| Compound | Symmetry | System | Theory | Mean atomic volume [Å3/atom] |
|---|---|---|---|---|
| Ga$_{3}$NPAs | No. 8 | -1% (001) biaxial strain | PET-MAD-S 1.6 (machine-learned potential) | 17.4 |
| B$_{5}$NP$_{4}$ | No. 8 | uniaxial strain ∥ [010]: -2% | GFN1-xTB (tight binding) | 10.5 |